DFT results

crystal; method; remark; acceptor ionization energy (-/0) [eV]; E_CBM - E(-/0) [eV]; charge-state transition energy E(0/-1) on the absolute vacuum scale [eV]
O on Te's site in free-standing monolayer 2H-WTe2; dielectric-dependent range-separated hybrid r²SCAN; "the defect holds the carrier little better than the perfect sheet does; a charge is only barely stable; such values missed their lab check"; 1.85; 0.05; -3.35